First-principles data

ωB97M-V/SMD//B3LYP-D4 gives the intermediate in the aqueous oxidation of the Si-Ge bond of SiH(GeH3)(OH)-GeH3 (a cluster model of SiGe) by H2O2 with F⁻ (3 further explicit waters, etchant at 1 mol/L, its parts already together, multistep oxidation; at this point: adduct) a Wiberg bond index of the Si–Ge bond to the leaving group of 0.92, an intrinsic atomic orbital (IAO) charge on the Si center of 0.80 e and an intrinsic atomic orbital (IAO) charge of the departing germanium of 0.15 e.
DFT-PBEsol gives substitutional Ir in diamond (C) (defect charge of -1) (remark: from a small supercell, whose images affect the defect strongly; the force constants are rough) a bond-stretching force constant k between Ir and its nearest C neighbor of 37.9 eV/Å² and an Ir–C stretching force constant for the 2nd to 4th nearest C atoms of 31.5 eV/Å².
HSE06 ΔSCF on r2SCAN+rVV10 geometries gives a surface Hf atom (bonded to 5 O, and to O of the adsorbate; 0.8 Å below the adsorbate-free surface's top heavy atom; one of 2 alike) beside intact adsorbed O3 on pristine (001) facet of m-HfO2 (surface coverage 0.95 nm⁻²) (remark: its lab check passed, but had no case like this; the surface is metastable, as it has a lower form; at best metastable, as a reacted form is lower; a bond of the surface opens; less sure for a transition metal in a compound) a XPS chemical shift of Hf 4f7/2 from the substrate component of 0.03 eV.
LAK on r2SCAN geometries predicts that an O atom (bonded to 1 In and 2 Ga; 2.38 Å from the defect) at interstitial H (charge -1; as a hydroxyl; nearest metals In at 2.6 Å, Ga at 2.6 Å, In at 2.6 Å, In at 2.6 Å and Ga at 2.9 Å) in amorphous 3:2:1 indium-gallium-zinc oxide (remark: such values missed their lab check; a learned potential made the glass; it may ionize in a larger cell; metals trap two of the electrons, and in HSE06 such forms are almost never as stable as charge +1) has a ¹⁷O quadrupolar coupling constant C_Q of 3.80 MHz.
rev-vdW-DF2 gives SiH3Cl adsorbed on Co-precovered (5.4 nm⁻²) Si-terminated CoSi2(111) (1.12 nm² surface supercell) (remark: this method missed its lab check on clean surfaces; an adsorbed state may be short-lived; it may split as it lands) an E_ad (negative = bound) of -2.34 eV.
DD-RSH-CAM gives Sc on Nb's site in B-Nb2O5 (space group C2/c) a Δr(Sc) from the lattice site, q = 0 of 0.14 Å.
RPBE//rev-vdW-DF2 predicts that the dissociation of adsorbed SiH3N(CH3)2 into adsorbed N(CH3)2 and SiH3 on Si-terminated Mo3Si(110) with 7.4 preadsorbed Br atoms per nm² (1.35 nm² surface supercell) (remark: the reactant is unbound in this method, so this means little) has a forward barrier E_a,fwd, referenced to the adsorbed reactant of 4.75 eV.
PBEsol on rescaled r2SCAN geometries gives a freestanding 1.06-nm-thick (100)-oriented thin film of TiN (space group #225) (thickness: 5 atomic layers, adsorbate: F (ordered, top side only), coverage: 5.6 atoms/nm²) a DOS at E_F per conductor atom of 0.466 states/(eV atom).
G0W0@ωB97X-D3(BJ)//ωB97X-D3(BJ) gives gaseous CCl3Br (name: bromotrichloromethane) an ionization energy of occupied level 7, counted from the highest, degenerate levels grouped of 16.6 eV.
r2SCAN-D4//ωB97X-D3(BJ) predicts that the gas-phase protolysis Ir(EtCp)(CO)2 + HCl → IrCl(CO)2 + EtCpH (EtCpH: 1-ethylcyclopentadiene) (remark: the same calculation in ωB97M-V missed its lab check on transition metals' reaction enthalpies) has an enthalpy of reaction at 298 K of 85.2 kJ/mol.
HISS gives zinc on the hafnium site near the interface of a-HfO2 on a-InGaZn4O7 (d = 1.7 Å from interface 1 into a-HfO2, local coordination 7 × O) (remark: one site in one model; shallow levels aren't counted; includes a wider rearrangement of the stack) an energetically favored charge state with the Fermi level at the top of the valence band of amorphous InGaZn4O7 of -1 e and a stable charge state at the CBM of amorphous InGaZn4O7 of -2 e.
DFT-PBEsol gives the band of the O-H stretch of hydrogen-bonded OH bonded to Si (the lower in wavenumber of 2 such; one mode per cell) at the reacting site before the step O-H* + SiMe3(OMe) → O-SiMe2(OMe)* + CH4 on amorphous SiO2 with 4.1 OH per nm² (1.5 nm² cell) (remark: not checked against measurements; one small patch, and a learned potential made the glass) a per-cell infrared absorption intensity for light polarized normal to the surface of 22 km/mol.
HSE06-D3(BJ)//r2SCAN+rVV10 gives the etch step (*N)2SiF2 + H(g) → (*N)SiF2• + *NH (H• breaking the Si-N back bond, from the N side; once the site has reacted with 1 HF) on F/NH-terminated a-Si3N4 (4.3 F/nm², 4.3 NH/nm²) (reactant geometry around one Si of the site: r(Si-F) = 1.58, 1.58 Å, r(Si-N) = 1.72, 1.74 Å, the 1.74 Å bond dissociates, in-plane cell area 1.16 nm²) (remark: one patch of a glass that a learned potential made; one site of one small amorphous model; the surface is metastable, as it has a lower form) a calculated band gap of the thin slab before the reaction step, including surface states of 5.05 eV, a slab HOMO energy vs. vacuum before the reaction step of -6.97 eV and an E_LUMO (slab, before reaction, vs. vacuum) of -1.92 eV.
LAK on r2SCAN geometries predicts that C-doped AlSb (F-43m, 2.7×10²⁰ cm⁻³, 1.56% of Sb sites substituted) (regular array of uncharged dopant atoms, r2SCAN+rVV10-optimized cell of the undoped host, spin-orbit effects omitted) (remark: not checked against measurements) has an E_VBM − E_F (pristine host, rigid bands, equal hole concentration) of 0.115 eV and a N(E_F) of the undoped host with rigid bands at the same hole concentration of 3.6e+21 per eV per cm³.
harmonic transition-state theory on r2SCAN+rVV10//rev-vdW-DF2 gives the reaction CH3OH* → CH2OH* + H* on Al/Cu-terminated η2-CuAl(001) (axes b < c < a) (remark: the same calculation in rev-vdW-DF2 missed its lab check on barriers) a lg(k_fwd/s⁻¹) at 200 °C of -3.5, a lg(k_fwd/s⁻¹) at 300 °C of -0.9, a lg(k_fwd/s⁻¹) at 400 °C of 1.0, a common logarithm of the rate constant of the back reaction in s⁻¹ per site, at 300 °C and unit coverages of -0.5 and a log10 of the fraction of gas-phase collisions with the surface that lead to reaction at 300 °C of -7.8.
PBE0-D3(BJ) on r2SCAN+rVV10 geometries gives the reaction Mg-O + NH3 → Mg-NH2 + H-O of one molecule with one Mg-O bond in a-MgSiO3 (lowest value found among bonds of this type) (remark: barely checked against measurements; a learned potential made the glass; probably about 0.2 eV too low, to judge by coupled cluster on molecules; the search is unsure in glasses with a metal; the attacked bond doesn't fully break) an energy of the transition state with respect to the separated reactants (free molecule and glass) of -0.02 eV.
RPBE + harmonic transition-state theory on rescaled r2SCAN geometries and vibrations gives diffusion of interstitial He in NbAl3 (space group #139) (fastest in-plane direction within (001), 1 bar He, dilute limit, no compound formation) (remark: not checked against measurements; one hop wasn't confirmed by a DFT saddle, so a barrier may be higher) a log10 permeability in atoms/(m·s) at 100 °C of -47.8, a log10 permeability in atoms/(m·s) at 400 °C of -19.2 and a log10 permeability in atoms/(m·s) at 800 °C of -5.9.
DFT-r2SCAN predicts that an O atom (bonded to 4 Zn; 2.63 Å from the defect) at interstitial H (charge -1; as a hydroxyl; nearest metals Zn at 2.2 Å, In at 2.5 Å, Zn at 2.5 Å, Zn at 2.6 Å and Zn at 2.7 Å) in amorphous oxide of In and Zn in the atomic ratio 1:2 (remark: such values missed their lab check; a learned potential made the glass; it may ionize in a larger cell; metals trap two of the electrons, and in HSE06 such forms are almost never as stable as charge +1; includes a lasting rearrangement of the glass) has a ¹⁷O quadrupolar coupling constant C_Q of -2.97 MHz and a quadrupole asymmetry parameter η of 0.50.
HSE06-D3(BJ)//r2SCAN+rVV10 predicts that the reaction I* + H* → HI(g) (recombinative desorption) at two neighbouring top atoms (Ge-I and Ge-H) on otherwise H-terminated Si(111) (surface cell area 1.15 nm²) (remark: not checked against measurements) has an energy change of reaction, final state = separated products of 2.95 eV.
PBEsol on rescaled r2SCAN geometries gives one Br atom captured by the Ta monovacancy in TaC (space group #225) (remark: not checked against measurements; the small cell strains the interstitial, raising its energy) a log10 of the vacancy concentration per host atom required to trap 50% of the Br at 100 °C of -79.7, a log10 of the vacancy concentration per host atom required to trap 50% of the Br at 400 °C of -44.5 and a log10 of the vacancy concentration per host atom required to trap 50% of the Br at 800 °C of -28.2.
r2SCAN+rVV10 predicts that the reaction CH3* + H* → CH4(g) (recombinative desorption) at two bonded surface atoms (In-CH3 and As-H) on otherwise adsorbate-free GaAs(110) surface (surface cell area 1.35 nm²) has a TS distance between the C and H atoms that become bonded of 1.63 Å, a d(In–C) at the TS (bond cleaved) of 2.33 Å, a d(As–H) at the TS (bond cleaved) of 1.80 Å and a ν_i(TS), lower bound of 1170 cm^-1.
DFT-r2SCAN predicts that hexagonal ZnO (P63mc) in which P substitutes for 1.39% of the Zn (dopant concentration 5.9×10²⁰ cm⁻³) (ordered neutral dopants, r2SCAN lattice parameters of the pristine host, site symmetry 3m, spin-orbit coupling neglected) (remark: not checked against measurements) has an electron Fermi energy (E_F − E_c) from the unperturbed host band structure at the same carrier concentration of 1.471 eV and a Fermi-level density of states N(E_F) for the same number of electrons in rigid host bands of 2.6e+21 per eV per cm³.
DFT-r2SCAN predicts that an O atom (neighbours Zn at 1.88 Å (which has 4 O), Zn at 1.89 Å (4 O), Zn at 1.92 Å (3 O), Zn at 2.37 Å (4 O); 2.66 Å from the defect) at interstitial H (charge -1; as H on metal; nearest metals Zn at 1.7 Å, Zn at 1.7 Å, Zn at 3.1 Å, Zn at 3.1 Å and Zn at 3.3 Å) in amorphous In-Ga-Zn oxide (In:Ga:Zn = 1:3:6) (remark: such values missed their lab check; a learned potential made the glass; usually not the lowest form at this charge) has a ¹⁷O quadrupolar coupling constant C_Q of 2.26 MHz and a quadrupole asymmetry parameter η of 0.33.
DFT-r2SCAN predicts that one Fe interstitial in FSG (SiOF) with 7% F (charge state -1, averaged over the lowest-energy site in each cell) (remark: the glass is a bond-switching model) has a Bader charge on the Fe atom of 0.50 e and a total magnetisation of 3 μ_B.
DFT-HSE06 predicts that a H interstitial defect complexed with a Mg substitutional on Al in corundum (Al2O3) (net spin moment: 0 μB for charge 0, 1 μB for charge -1, metastable defect configuration for charge 0) (remark: one charge is never the lowest (negative U); from an extrapolated curve; such values missed their lab check) has a relaxation energy in charge state -1, from the equilibrium geometry of charge state 0 of 4.38 eV.
DD-PBE0 gives V_O containing one H in amorphous In_4Sn_1Zn_1O_x (remark: a learned potential made the glass; not checked against measurements; in r2SCAN it would probably ionise first at some sites) a standard deviation over sites of the lowest single-hop migration barrier for H moving between metal atoms, charge state +1 of 0.66 eV and a standard deviation across sites of the minimum activation energy for a single hop of H from a metal to a hydroxyl, in the +1 charge state of 0.37 eV.
HSE06 ΔSCF on r2SCAN+rVV10 geometries gives a Mo atom (bonded to 6 C, and to Ga of the surface) of intact adsorbed Mo(CO)6 on bare GaN(10-10) surface (surface coverage 1.01 nm⁻²) (remark: its lab check passed, but had no case like this; its calibration, in a metal, may not carry over; less sure for a transition metal in a compound) a binding energy E_b of the molybdenum 3d5/2 level with respect to the vacuum level of the surface without adsorbates (calibrated to one measured line) of 234.05 eV.
r2SCAN molecular dynamics predicts that one impact of a neutral 5 eV H atom on single WS2 sheet (incidence along the surface normal, lateral distance 0.49 Å to an S at the top and 1.42 Å to a W 1.6 Å below the top, slab temperature 0 K, at peak projectile force) (remark: one trajectory, not a mean) has a total force on the impinging particle of 25.2 eV/Å, a projectile–S nearest-neighbor distance of 0.99 Å, a projectile depth d below the host's uppermost atom (d < 0 above it) of -0.78 Å and a projectile kinetic energy of 1.43 eV.
DD-r2SCAN + one-dimensional multiphonon theory with HSE06 coupling gives a vanadium substitutional on Y in cubic Y2O3 (space group #206) (Y site with O coordination number 6 and average bond distance 2.28 Å, supercell moment 1 μB for charge +1, 2 μB for charge 0) (remark: a real capture probably passes through an excited state; the carrier changes its orbital on the way; the host also self-traps holes; from an extrapolated curve; such values missed their lab check badly, and real capture can be far faster) a direct multiphonon-emission cross section for valence-band hole capture at 300 K, q = 0 of 9.3e-20 cm².
HSE06 on r2SCAN geometries predicts that an O atom (bonded to 3 In and 1 Zn; 3.22 Å from the defect) at an O vacancy with one H 2.1 Å away (charge -1; as H on metal; the missing O was bonded to 3 In; the metals nearest to the vacant site are In at 1.8 Å, In at 2.1 Å, In at 2.5 Å, In at 3.7 Å and In at 3.7 Å) in amorphous 3:1:2 indium-gallium-zinc oxide (remark: such values missed their lab check; a learned potential made the glass; the structure isn't a minimum in HSE06; it may ionize in a larger cell; metals trap two of the electrons, and in HSE06 such forms are almost never as stable as charge +1) has a ¹⁷O quadrupolar coupling constant C_Q of 2.04 MHz.
rev-vdW-DF2 gives the reaction Ti(CH3)2Cp2(g) + 3/2 SiH3Cl(g) → TiSi(s) + 16/7 CpH(g) + 1/2 SiHCl3(g) + 2 H2(g) + 4/7 CH4(g) (remark: this method missed its lab check, putting depositions too far uphill) a reaction energy (electronic) of 0.43 eV, a Gibbs free energy change at 200 °C for gaseous reactants and products each at 1 bar of -1.44 eV, a Gibbs free energy change at 300 °C for gaseous reactants and products each at 1 bar of -1.80 eV and a Gibbs free energy change at 400 °C for gaseous reactants and products each at 1 bar of -2.15 eV.
DFT-r2SCAN gives an O atom (bonded to 3 Ga; 3.17 Å from the defect) at an O vacancy holding two H (charge +2; as one H on metal and a hydroxyl; the missing O was bonded to 3 Ga; nearest metals Ga at 1.8 Å, Ga at 1.8 Å, Ga at 2.3 Å, Ga at 2.9 Å and Ga at 3.3 Å) in amorphous Ga2O3 (remark: such values missed their lab check; a learned potential made the glass) a ¹⁷O quadrupolar coupling constant C_Q of 5.61 MHz and a quadrupole asymmetry parameter η of 0.33.